{"compound": "ZnSeF", "space_group": "C2", "method": "hybrid DFT (HSE06)", "unit-cell edge length a [Å]": 8.495, "b-axis lattice constant [Å]": 6.557, "unit cell dimension c [Å]": 6.085, "D_calc [g/cm^3]": 3.961, "average nearest-neighbour interatomic distance [Å]": 2.082, "lattice parameter β (conventional cell) [deg]": 126.1}